- low-cristobalite SiO₂(101) surface with 4.9 Cl per 100 Å², etch step (*O)3SiCl + H2O(g) → (*O)2SiCl(OH) + *OH (H2O breaking the Si-O back bond), 1.63 nm² surface cell: r2SCAN+rVV10 (remark: charges from the smooth valence density) total Bader charge of the gas-derived atoms in the adsorbed product state -0.09 e